Relaxed structures from a DFT study of H2 adsorbed on Al/Rh-terminated RhAl(110) precovered with 4.9 I per nm²

They can include metastable forms and reference structures, such as a clean host or a free molecule. Learned potentials proposed many of the starting structures, and made any amorphous part.

A slab (Al32H2I5Rh32), relaxed in rev-vdW-DF2 with the first 32 atoms held:
71
Lattice="10.3569 0 0 -3.4523 9.7646 0 0 0 25" pbc="T T F"
Rh 0.863 1.221 6
Al 3.452 1.221 6
Rh 6.042 1.221 6
Al 8.631 1.221 6
Al 0 3.662 6
Rh 2.589 3.662 6
Al 5.178 3.662 6
Rh 7.768 3.662 6
Rh -0.863 6.103 6
Al 1.726 6.103 6
Rh 4.315 6.103 6
Al 6.905 6.103 6
Al -1.726 8.544 6
Rh 0.863 8.544 6
Al 3.452 8.544 6
Rh 6.042 8.544 6
Al 0 0 8.114
Rh 2.589 0 8.114
Al 5.178 0 8.114
Rh 7.768 0 8.114
Rh -0.863 2.441 8.114
Al 1.726 2.441 8.114
Rh 4.315 2.441 8.114
Al 6.905 2.441 8.114
Al -1.726 4.882 8.114
Rh 0.863 4.882 8.114
Al 3.452 4.882 8.114
Rh 6.042 4.882 8.114
Rh -2.589 7.324 8.114
Al 0 7.324 8.114
Rh 2.589 7.324 8.114
Al 5.179 7.324 8.114
Rh 0.844 1.236 10.222
Al 3.446 1.214 10.239
Rh 6.036 1.214 10.199
Al 8.622 1.212 10.248
Rh 7.799 3.648 10.225
Al 0.01 3.67 10.246
Rh 2.587 3.66 10.196
Al 5.189 3.656 10.243
Rh -0.865 6.106 10.194
Al 1.732 6.103 10.218
Rh 4.335 6.089 10.186
Al 6.919 6.103 10.239
Rh 0.87 8.543 10.204
Al 3.445 8.533 10.245
Al -1.729 8.553 10.225
Rh 6.032 8.551 10.194
Rh 4.369 2.383 12.25
Rh 0.915 4.898 12.243
Rh -2.548 7.335 12.243
Rh -0.831 9.714 12.248
Rh 6.034 4.927 12.276
Rh 2.629 7.241 12.255
Rh 4.341 9.698 12.28
Al 10.328 0.005 12.389
Rh -0.841 2.431 12.352
Al 6.901 2.42 12.365
Al 1.753 2.457 12.42
Al 3.499 4.831 12.38
Al -1.688 4.892 12.425
Al 0.007 7.329 12.369
Al 5.193 7.313 12.373
Al 1.735 9.74 12.476
H -0.468 2.2 14.018
H 9.129 2.701 14.007
I 1.294 6.302 14.653
I -2.128 8.866 14.652
I 3.356 2.723 14.793
I 7.079 4.807 14.821
I 6.827 0.125 14.852

A slab (Al32H2I5Rh32), relaxed in rev-vdW-DF2 with the first 32 atoms held:
71
Lattice="10.3569 0 0 -3.4523 9.7646 0 0 0 25" pbc="T T F"
Rh 0.863 1.221 6
Al 3.452 1.221 6
Rh 6.042 1.221 6
Al 8.631 1.221 6
Al 0 3.662 6
Rh 2.589 3.662 6
Al 5.178 3.662 6
Rh 7.768 3.662 6
Rh -0.863 6.103 6
Al 1.726 6.103 6
Rh 4.315 6.103 6
Al 6.905 6.103 6
Al -1.726 8.544 6
Rh 0.863 8.544 6
Al 3.452 8.544 6
Rh 6.042 8.544 6
Al 0 0 8.114
Rh 2.589 0 8.114
Al 5.178 0 8.114
Rh 7.768 0 8.114
Rh -0.863 2.441 8.114
Al 1.726 2.441 8.114
Rh 4.315 2.441 8.114
Al 6.905 2.441 8.114
Al -1.726 4.882 8.114
Rh 0.863 4.882 8.114
Al 3.452 4.882 8.114
Rh 6.042 4.882 8.114
Rh -2.589 7.324 8.114
Al 0 7.324 8.114
Rh 2.589 7.324 8.114
Al 5.179 7.324 8.114
Rh 0.879 1.207 10.191
Al 3.462 1.218 10.245
Rh 6.038 1.227 10.185
Al 8.637 1.224 10.224
Al -0.005 3.654 10.236
Rh 2.589 3.665 10.206
Al 5.18 3.674 10.243
Rh 7.774 3.666 10.192
Rh -0.867 6.101 10.202
Rh 4.294 6.117 10.223
Al 6.9 6.106 10.222
Al -1.718 8.531 10.234
Rh 0.888 8.521 10.226
Al 3.452 8.555 10.247
Rh 6.035 8.552 10.2
Al 1.717 6.09 10.252
Rh 9.486 2.41 12.247
Rh 7.767 7.285 12.234
Rh 2.545 0.016 12.265
Rh 7.75 0.067 12.264
Rh 4.391 2.419 12.277
Rh 0.877 4.813 12.264
Rh 6.106 4.887 12.25
Al 5.185 0.005 12.388
Al 1.75 2.42 12.382
Al 6.909 2.476 12.365
Al -1.704 4.869 12.447
Al 3.449 4.855 12.437
Al -0.013 7.303 12.423
Rh 2.598 7.303 12.358
Al 5.145 7.372 12.356
Al -3.419 9.733 12.389
H 2.966 7.027 14.015
H 2.227 7.572 14.012
I 6.46 6.462 14.625
I 8.938 0.777 14.68
I 3.804 3.31 14.818
I -0.14 4.727 14.825
I -0.37 8.971 14.82

A slab (Al32H2I5Rh32), relaxed in rev-vdW-DF2 with the first 32 atoms held:
71
Lattice="10.3569 0 0 -3.4523 9.7646 0 0 0 25" pbc="T T F"
Rh 0.863 1.221 6
Al 3.452 1.221 6
Rh 6.042 1.221 6
Al 8.631 1.221 6
Al 0 3.662 6
Rh 2.589 3.662 6
Al 5.178 3.662 6
Rh 7.768 3.662 6
Rh -0.863 6.103 6
Al 1.726 6.103 6
Rh 4.315 6.103 6
Al 6.905 6.103 6
Al -1.726 8.544 6
Rh 0.863 8.544 6
Al 3.452 8.544 6
Rh 6.042 8.544 6
Al 0 0 8.114
Rh 2.589 0 8.114
Al 5.178 0 8.114
Rh 7.768 0 8.114
Rh -0.863 2.441 8.114
Al 1.726 2.441 8.114
Rh 4.315 2.441 8.114
Al 6.905 2.441 8.114
Al -1.726 4.882 8.114
Rh 0.863 4.882 8.114
Al 3.452 4.882 8.114
Rh 6.042 4.882 8.114
Rh -2.589 7.324 8.114
Al 0 7.324 8.114
Rh 2.589 7.324 8.114
Al 5.179 7.324 8.114
Rh 0.864 1.219 10.194
Rh 6.041 1.223 10.197
Al 8.624 1.218 10.241
Rh 2.591 3.662 10.194
Al 5.182 3.657 10.235
Rh 7.77 3.656 10.202
Rh -0.857 6.103 10.202
Al 1.726 6.11 10.241
Rh 4.323 6.1 10.197
Al -1.72 8.542 10.235
Rh 0.861 8.543 10.197
Al 3.456 8.541 10.222
Rh 6.047 8.538 10.197
Al 3.455 1.219 10.274
Al 0.002 3.66 10.252
Al 6.917 6.094 10.258
Rh 2.61 7.367 12.244
Rh 4.281 9.73 12.244
Rh -0.815 2.383 12.272
Rh 4.383 2.452 12.297
Rh 6.058 4.813 12.271
Rh 0.934 4.856 12.271
Rh -2.519 7.331 12.271
Rh -0.851 9.697 12.297
Al 5.14 0.027 12.385
Al 10.32 0.008 12.366
Al 1.765 2.413 12.379
Al 3.432 4.914 12.366
Al 8.628 4.885 12.389
Al 5.272 7.257 12.37
Al 6.954 2.407 12.452
Al 0.048 7.288 12.452
I 4.775 3.985 14.642
I 3.929 8.205 14.634
I -2.164 8.817 14.641
I 8.55 2.439 14.833
I 0.552 5.775 14.831
H 9.351 0.008 17.43
H 6.012 9.379 18.06

A slab (Al32H2I5Rh32), relaxed in rev-vdW-DF2 with the first 32 atoms held:
71
Lattice="10.3569 0 0 -3.4523 9.7646 0 0 0 25" pbc="T T F"
Rh 0.863 1.221 6
Al 3.452 1.221 6
Rh 6.042 1.221 6
Al 8.631 1.221 6
Al 0 3.662 6
Rh 2.589 3.662 6
Al 5.178 3.662 6
Rh 7.768 3.662 6
Rh -0.863 6.103 6
Al 1.726 6.103 6
Rh 4.315 6.103 6
Al 6.905 6.103 6
Al -1.726 8.544 6
Rh 0.863 8.544 6
Al 3.452 8.544 6
Rh 6.042 8.544 6
Al 0 0 8.114
Rh 2.589 0 8.114
Al 5.178 0 8.114
Rh 7.768 0 8.114
Rh -0.863 2.441 8.114
Al 1.726 2.441 8.114
Rh 4.315 2.441 8.114
Al 6.905 2.441 8.114
Al -1.726 4.882 8.114
Rh 0.863 4.882 8.114
Al 3.452 4.882 8.114
Rh 6.042 4.882 8.114
Rh -2.589 7.324 8.114
Al 0 7.324 8.114
Rh 2.589 7.324 8.114
Al 5.179 7.324 8.114
Rh 0.858 1.215 10.204
Rh 6.028 1.241 10.2
Al 8.621 1.215 10.244
Rh 2.563 3.68 10.211
Al 5.175 3.671 10.244
Rh 7.769 3.657 10.206
Rh -0.841 6.088 10.232
Al 1.725 6.116 10.249
Rh 4.314 6.112 10.178
Al 6.91 6.102 10.223
Al -1.73 8.538 10.239
Rh 0.856 8.543 10.19
Rh 6.042 8.549 10.19
Al 3.449 8.554 10.209
Al 3.438 1.232 10.252
Al -0.009 3.651 10.257
Rh 7.682 0.004 12.23
Rh 6.001 4.949 12.24
Rh 7.7 7.34 12.24
Rh 2.572 7.4 12.24
Rh 2.516 0.012 12.258
Al 5.108 0.056 12.339
Rh 4.243 2.529 12.284
Rh 9.407 2.453 12.281
Al 3.445 4.943 12.347
Al 1.689 2.421 12.401
Rh 0.855 4.896 12.377
Al 8.629 4.856 12.393
Al 0.006 7.347 12.433
Al 5.173 7.344 12.371
Al 10.319 0.003 12.457
Al 6.874 2.451 12.468
H 1.258 4.665 14.044
H 0.489 5.148 14.045
I 7.295 5.822 14.636
I 3.771 8.229 14.647
I -0.368 1.618 14.844
I 5.333 2.321 14.81
I -0.417 8.785 14.794

A slab (Al32H2I5Rh32), relaxed in rev-vdW-DF2 with the first 32 atoms held:
71
Lattice="10.3569 0 0 -3.4523 9.7646 0 0 0 25" pbc="T T F"
Rh 0.863 1.221 6
Al 3.452 1.221 6
Rh 6.042 1.221 6
Al 8.631 1.221 6
Al 0 3.662 6
Rh 2.589 3.662 6
Al 5.178 3.662 6
Rh 7.768 3.662 6
Rh -0.863 6.103 6
Al 1.726 6.103 6
Rh 4.315 6.103 6
Al 6.905 6.103 6
Al -1.726 8.544 6
Rh 0.863 8.544 6
Al 3.452 8.544 6
Rh 6.042 8.544 6
Al 0 0 8.114
Rh 2.589 0 8.114
Al 5.178 0 8.114
Rh 7.768 0 8.114
Rh -0.863 2.441 8.114
Al 1.726 2.441 8.114
Rh 4.315 2.441 8.114
Al 6.905 2.441 8.114
Al -1.726 4.882 8.114
Rh 0.863 4.882 8.114
Al 3.452 4.882 8.114
Rh 6.042 4.882 8.114
Rh -2.589 7.324 8.114
Al 0 7.324 8.114
Rh 2.589 7.324 8.114
Al 5.179 7.324 8.114
Rh 0.87 1.217 10.197
Rh 6.047 1.221 10.202
Al 8.63 1.228 10.241
Al 0.004 3.659 10.222
Rh 2.595 3.656 10.197
Al 5.184 3.66 10.235
Rh 7.765 3.661 10.197
Rh -0.863 6.105 10.197
Al 1.719 6.101 10.241
Rh 4.316 6.101 10.194
Al -1.722 8.539 10.235
Rh 0.865 8.539 10.202
Rh 6.043 8.544 10.194
Al 3.465 1.212 10.259
Al 6.908 6.101 10.273
Al 3.454 8.543 10.252
Rh -0.842 2.485 12.245
Rh 0.829 4.848 12.245
Rh 4.386 2.449 12.272
Rh 6.054 4.815 12.297
Rh -2.521 7.334 12.297
Rh 2.637 7.265 12.271
Rh -0.846 9.695 12.272
Rh 4.386 9.739 12.271
Al 5.175 0.003 12.389
Al 10.336 0.032 12.366
Al 1.821 2.374 12.371
Al 3.416 4.891 12.366
Al 8.593 4.909 12.384
Al 5.218 7.296 12.378
Al 6.953 2.406 12.452
Al 0.05 7.29 12.452
I 0.481 3.322 14.636
I 4.742 3.942 14.639
I -2.136 8.863 14.639
I 7.454 0.892 14.832
I 1.643 7.321 14.832
H 4.017 0.822 16.554
H 3.592 1.124 17.096
